[DFT (r2SCAN)] YNiZn₄ in P6̄m2: E_form = -0.38 eV/atom
[r2SCAN+U+rVV10] TiBr2 in P-3m1: E_form = -1.47 eV/atom; vs experiment: formation enthalpy -407 kJ/mol (298 K)